DFT results

When a (010)-oriented CuCdAlS3 surface [Cm] (film 3.8 angstroms in thickness) is calculated with HISS, the calculated Eg (direct) is 3.471 eV.

When the (101) surface of Hg2SiS4 [I-42m] (15.1 Å film) is calculated with r²SCAN-L, the calculated Eg (direct) is 2.000 eV.

When the (010) surface of SnGe4Si [Cm] (8.2 Å film, hydrogen-capped) is calculated with HSE, the calculated Eg (direct) is 1.714 eV and the γ (relative to bulk and molecular H2) is 0.256 J/m2.

We ran HSE03 on a (010)-oriented CaLaCuTe3 surface [P2_1/m] (film 4.3 angstroms in thickness) and found that its calculated Eg (direct) is 2.433 eV.

When a (001)-oriented Na5InS4 surface [P2_1/m] (film 15.6 angstroms in thickness) is calculated with HSE, the calculated Eg (direct) is 3.216 eV.

When a (11-20) film of FrLuS2 (about 8 Å thick (on the ordered crystal's own axes), with Rb for the outermost Fr) is calculated with GGA-PBEsol, the calculated Eg (direct) is 2.256 eV.

When the (001) surface plane of weissbergite (TlSbS2) [P-1] (film 11.2 angstroms in thickness) is calculated with HSE, the calculated Eg (direct) is 2.310 eV. When bulk TlSbS2 (P-1) is measured, the smallest direct gap is 1.69 eV (300 K, reflectivity).

We ran r²SCAN on the (010) surface of ScTaO4 [Pmn21] (12.6 Å film) and found that its calculated Eg (direct) is 4.461 eV.